formula, symmetry, case, method, remark, result, expt.
tetragonal Ni₂TiZrSi₂, P4̄m2, -, DFT-HSE06, -, mass per unit volume 5.750 g/cm^3; mean nearest-neighbour distance 2.434 Å; lattice parameter along the a axis 3.997 Å; c 5.652 Å; ⟨d⟩ from the Ni site to its 8 NNs 2.448 Å, -
A15 SnMo₃, -, -, DFT-r2SCAN, -, mass per unit volume 10.18 g/cm^3; mean nearest-neighbour distance 2.625 Å; lattice parameter along the a axis 5.099 Å; ⟨d⟩ from the Mo site to its 14 NNs 2.963 Å, a = 5.09 Å (A15)
monoclinic SbAsTe₃, Pm, "50% unlike-species pairs, Pm ordering", DFT-r2SCAN, -, mass per unit volume 5.817 g/cm^3; mean nearest-neighbour distance 2.853 Å, -
tetragonal manganese monotelluride (MnTe), P4₂/mnm, -, DFT-r2SCAN, not the ground state, mass per unit volume 4.464 g/cm^3; mean nearest-neighbour distance 2.747 Å; lattice parameter along the a axis 7.694 Å; c 4.589 Å; ⟨d⟩ from the Mn site to its 4 NNs 2.765 Å, "MnTe (hexagonal, P63/mmc): density = 6 g/cm³ (298 K)"